Simulation summary

HSE06 gives a normal C-C bond near the interface between SiO2 and the polar faces of 4H-SiC (model 4) (1.1 Å into the 4H-SiC from interface 1, the Si face, (0001), of 4H-SiC against SiO2, at a site bonded to 1 C + 3 Si) (remark: one site in one model; the defect moves or rebonds away from this site) a shortest distance across the site, C-C (charge state +2) of 1.53 Å.